crystal; space group; system; functional; remark; highest zone-center phonon [cm⁻¹]
Lu5BiS4; Immm; -; PET-OMAD-S (machine-learned potential); without LO-TO splitting; 284
BiTlSeTe; P-6m2; -; BEEF-vdW; without LO-TO splitting; 142
CsSrH3; Pm-3m; +2% uniaxial strain along [001]; PBEsol; without LO-TO splitting; 1071
ZrSiC2; P-4m2; -; PBEsol; without LO-TO splitting; 721